Calculated properties

r2SCAN+U predicts that NiMnP2O7 [C2] has a magnetic moment per atom of 0.00 μB per atom.
r2SCAN meta-GGA gives La3Y4 [I4/mmm, #139] a magnetic moment per atom of 0.00 μB per atom.
r2SCAN meta-GGA gives Ti5CrRu4 [P4/mmm] a magnetic moment per atom of 0.14 μB per atom.
r2SCAN meta-GGA predicts that AlNpF6 [Fm-3m] has a magnetic moment per atom of 0.50 μB per atom.
r2SCAN meta-GGA gives MnCo8 [I4/mmm, #139] a magnetic moment per atom of 2.00 μB per atom.
r2SCAN meta-GGA predicts that MoMnB3 [Cmcm, #63] has a magnetic moment per atom of 0.41 μB per atom.
r2SCAN meta-GGA predicts that Nb2Fe3Cu [P63/mmc] has a magnetic moment per atom of 0.00 μB per atom.
r2SCAN meta-GGA gives Nb6FeRu [I4/mmm, #139] a magnetic moment per atom of 0.00 μB per atom.